Computed values

C2H3KN10O3 (P2_1/c)
functional: r2SCAN+rVV10
energy above the convex hull: 454 meV atom⁻¹
cohesive energy: 4.36 eV/atom
ρ_calc: 1.98 g/cm^3